Calculated properties

Formula	Case	Method	Remark	Result
H_O in a-InLaO (In:La = 5:1)	average over sites	r2SCAN meta-GGA	a learned potential made the glass; not checked against measurements; the RPA puts such levels lower in energy; some of its traps are shallow in r2SCAN, and may ionise in a larger cell	(1+/1-) level's depth below the conduction band minimum -0.95 eV; position of the +1/-1 charge-state transition below the conduction band bottom, once each charge state has taken any downhill hop -1.05 eV
F on O's site in amorphous In-Ga-Zn oxide (In:Ga:Zn = 1:1:2)	at an O site originally bonded to Zn at 1.93 Å, Zn at 2.01 Å, In at 2.08 Å, Zn at 2.11 Å	HSE06 (relaxed in HSE06)	a learned potential made the glass; not checked against measurements; one site in one model; one of its charges may have a lower form; includes a lasting rearrangement of the glass	(1+/1-) level's depth below the conduction band minimum -0.30 eV
rhombohedral MoS2	interstitial Fe atom	DD-RSH-CAM	a lower state may be missing; may be too deep; less sure for a partly filled d or f shell; a less sure level; this method missed its lab check	(2+/1+) level's depth below the conduction band minimum 0.47 eV
O_i defect in amorphous Ga-Zn oxide, cation ratio Ga:Zn = 5:1	site where it relaxes to a peroxide ion in the 0 charge state, with one O coordinated to Ga at 1.92 and 2.02 Å and the other to Zn at 1.99 Å and Ga at 2.05 Å	DD-PBE0	a learned potential made the glass; not checked against measurements, and a related check on crystals missed; one site in one model	(0/2-) level's depth below the conduction band minimum 2.48 eV; (0/2-) level relative to the valence band maximum 2.23 eV
oxygen vacancy in 3:1:2 amorphous In-Ga-Zn oxide (In:Ga:Zn cation ratio)	average over sites	HISS	a learned potential made the glass; not checked against measurements; leaves out sites that trap nothing, so probably too deep for the whole film; some of its traps are shallow in r2SCAN, and may ionise in a larger cell	(2+/0) level's depth below the conduction band minimum -0.03 eV
H_i defect in amorphous Sn-Zn oxide, cation ratio Sn:Zn = 1:2	averaged over samples	HISS	a learned potential made the glass; not checked against measurements; some of its traps are shallow in r2SCAN, and may ionise in a larger cell	CTL (+1/-1) depth from the CBM, most stable site at each charge -0.05 eV
O_i defect in amorphous In-Zn oxide, cation ratio In:Zn = 5:1	at a site where it relaxes in charge state 0 to a peroxide ion, with O–In bonds of 2.19, 2.20 and 2.64 Å on one O and 2.13 and 2.29 Å on the other	DD-PBE0	a learned potential made the glass; not checked against measurements, and a related check on crystals missed; a single hole may be bound too weakly; one site in one model; a lower form of another sort isn't counted	(1-/2-) level's depth below the conduction band minimum 1.23 eV; (1-/2-) level relative to the valence band maximum 1.30 eV
a-InGaZnO4 (cooled at 270 K/ps) with interstitial O	site in which it sits as a peroxide ion with charge 0, one O having neighbours In, In, Zn at 2.15, 2.21, 2.36 Å and the other Zn, Zn at 1.99, 2.12 Å	r2SCAN meta-GGA	a learned potential made the glass; not checked against measurements, and a related check on crystals missed; the RPA puts such levels lower in energy; one site in one model	(0/2-) level's depth below the conduction band minimum 0.74 eV
hydrogen-occupied oxygen vacancy (one H) in a-In-Si-Zn-O, metal atomic ratio In:Si:Zn = 3:1:2	average over sites	HSE06 hybrid DFT	a learned potential made the glass; not checked against measurements; the RPA puts such levels lower in energy; some of its traps are shallow in r2SCAN, and may ionise in a larger cell; at some sites another trap is over 1 eV lower	(1+/1-) level's depth below the conduction band minimum -0.61 eV; position of the +1/-1 charge-state transition below the conduction band bottom, once each charge state has taken any downhill hop -0.78 eV
oxygen vacancy in 3:1:2 amorphous In-Hf-Zn oxide (In:Hf:Zn cation ratio)	mean of 3 O sites, each with 2 In + 2 Zn nearest neighbours	HSE06 hybrid DFT	a learned potential made the glass; not checked against measurements; the RPA puts such levels lower in energy; some of its traps are shallow in r2SCAN, and may ionise in a larger cell; leaves out sites that trap nothing; at some sites another trap is over 1 eV lower	position of the +2/0 charge-state transition below the conduction band bottom, once each charge state has taken any downhill hop -0.23 eV; +2/0 transition level below the conduction band, with both charges kept at one site 0.08 eV
S on P's site in free-standing monolayer phosphorene	-	r²SCAN+rVV10 with spin–orbit coupling	such values missed their lab check	(0/1-) level's depth below the conduction band minimum -0.11 eV
O_i defect in amorphous In-Zn oxide, cation ratio In:Zn = 1:2	average over sites	HSE06 (relaxed in HSE06)	a learned potential made the glass; not checked against measurements, and a related check on crystals missed; the RPA puts such levels lower in energy	(0/2-) level's depth below the conduction band minimum 0.76 eV
H_O in a-InTaO (In:Ta = 5:1)	average over sites	r2SCAN meta-GGA	a learned potential made the glass; not checked against measurements; the RPA puts such levels lower in energy; single trapped electrons weren't searched, and may be lower in hybrids; at some sites another trap is over 1 eV lower	(1+/1-) level's depth below the conduction band minimum -0.86 eV; position of the +1/-1 charge-state transition below the conduction band bottom, once each charge state has taken any downhill hop -0.97 eV
hydrogen interstitial (H_i) in a-In-Sn-Zn-O with In:Sn:Zn = 4:1:1	number of atoms: 150, sample index: 5	r2SCAN meta-GGA	a learned potential made the glass; not checked against measurements; the RPA puts such levels lower in energy; the trap may ionise in a larger cell	CTL (+1/-1) depth from the CBM, most stable site at each charge -1.03 eV
substitutional Ru on the B site (Ru_B) in freestanding monolayer h-BN	-	dielectric-dependent range-separated hybrid r²SCAN	the conduction band edge is a weakly bound state; such values missed their lab check	(1+/0) level's depth below the conduction band minimum 6.04 eV; (0/1-) level's depth below the conduction band minimum 2.46 eV
interstitial O in amorphous In-Zn oxide (In:Zn = 1:3)	at a site where it rests at charge 0 as a peroxide ion, with O bonded to Zn at 1.94 Å, Zn at 2.09 Å, In at 2.42 Å, and O bonded to Zn at 2.01 Å, In at 2.16 Å, Zn at 2.50 Å	r2SCAN meta-GGA	a learned potential made the glass; not checked against measurements, and a related check on crystals missed; the RPA puts such levels lower in energy; one site in one model	(0/2-) level's depth below the conduction band minimum 0.29 eV